Calculated properties

With r2SCAN, we obtain for Cs2RbIrO4 (space group I-4m2) an electron occupation of the 2p subshell per oxygen atom of 5.0 and a normalized first moment of the occupied O 2p projected density of states about the VBM of -2.78 eV.
With r2SCAN, we obtain for Sr2Pt3AgIn4 (space group P-4m2) an electron occupation of the 5p subshell per indium atom of 2.3 and an In 5p-band center vs. EF (occupied states) of -2.85 eV.
With r2SCAN, we obtain for LaNi9In2 (space group P4/mbm) an electron occupation of the 5s subshell per indium atom of 1.2, an In 5s-band center vs. EF (occupied states) of -6.60 eV, an electron occupation of the 5p subshell per indium atom of 2.4 and an In 5p-band center vs. EF (occupied states) of -3.87 eV.
With r2SCAN, we obtain for Zr5Ti5Sn6 (space group Amm2) an electron occupation of the 5p subshell per tin atom of 3.1 and a Sn 5p-band center vs. EF (occupied states) of -2.89 eV.
Calculations on Y4Ni2SnGe4 (space group C2/m) with r2SCAN yield an electron occupation of the 5p subshell per tin atom of 2.7, a Sn 5p-band center vs. EF (occupied states) of -3.01 eV, an electron occupation of the 4s subshell per germanium atom of 1.4, a Ge 4s-band center vs. EF (occupied states) of -9.07 eV, an electron occupation of the 4p subshell per germanium atom of 3.1 and a Ge 4p-band center vs. EF (occupied states) of -3.09 eV.
With r2SCAN, we obtain for ThAgPO (space group P4/nmm) an electron occupation of the 6d subshell per thorium atom of 1.8, a normalized first moment of the occupied Th 6d projected density of states about the VBM of -4.82 eV, an electron occupation of the 5f subshell per thorium atom of 0.6, a normalized first moment of the occupied Th 5f projected density of states about the VBM of -3.49 eV, an electron occupation of the 4d subshell per silver atom of 9.8 and a normalized first moment of the occupied Ag 4d projected density of states about the VBM of -5.12 eV.
With r2SCAN, we obtain for Ti8WSb2 (space group Immm) an electron occupation of the 5p subshell per antimony atom of 3.8 and a Sb 5p-band center vs. EF (occupied states) of -4.21 eV.
Calculations on Ca2Pt5Ge3 (space group Ibam) with r2SCAN yield an electron occupation of the 5d subshell per platinum atom of 9.1, a Pt 5d-band center vs. EF (occupied states) of -3.74 eV, an electron occupation of the 4s subshell per germanium atom of 1.5, a Ge 4s-band center vs. EF (occupied states) of -9.26 eV, an electron occupation of the 4p subshell per germanium atom of 3.0 and a Ge 4p-band center vs. EF (occupied states) of -4.14 eV.